compound  symmetry  system  functional  volume per atom [Å³/atom]
tetragonal titanium orthosilicate  I-4, no. 82  (001) in-plane biaxial strain of +3%  rigid-ion Morse (force field)  20.3